Simulation summary

[r²SCAN+rVV10 on rescaled rev-vdW-DF2 geometries] substitutional Pt on the Ti site 4.5 Å below the Si-terminated C49-TiSi2(021) surface, axes a < c < b, Pt relaxes off the site (remark: the same calculation in rev-vdW-DF2 missed its lab check on pure metals; the real surface would probably be partly covered by its own adatoms): substitution energy E_sub (Pt on the Ti site, elemental solid reference states) = 2.58 eV